First-principles data

crystal & symmetry & case & functional & remark & total spin magnetic moment of the cell [Bohr magnetons] & max. atomic spin moment ms [Bohr magnetons] \\
\hline
ZrHf₂Ba₃O₉ & P3̄m1 & neutral Ba vacancy (site 2 of 2), periodic cell with 45 atoms & r2SCAN & - & 2 & 0.112 \\
RuZrI₆ & P31m & Sc substituting for Zr, 1 in every 6 substituted & r²SCAN+rVV10 & - & 1 & 0.260 \\
TaSnO₃ & C2 & Ga substituting for Sn (site 2 of 2), 1 in every 6 substituted & PBEsol & doubtful: the moment doesn't fit the electron count, so bands are partly filled on this k-mesh & 0.555 & 0.023 \\
HfO₂ (hafnium oxide) & Pbcn & N substituting for O, 1 in every 16 substituted & MS0 & - & 1 & 0.538 \\